First-principles data

Formula  Method  Remark  Standard deviation over sites of the reaction energy for filling the O vacancy from ½N$_{2}$ (charge 0 when empty, -1 when filled, Fermi level at the CBM) [eV]  Standard deviation over sites of the reaction energy for filling the O vacancy from ½N$_{2}$ (charge +2 when empty, -1 when filled, Fermi level at the CBM) [eV]
substitutional N at the O site in amorphous InGaZnO$_{4}$ quenched at 270 K/ps  HSE06 (relaxed in HSE06)  a learned potential made the glass; not checked against measurements, and a related check on crystals missed; the sites that gave a value needn't be typical  0.54  0.93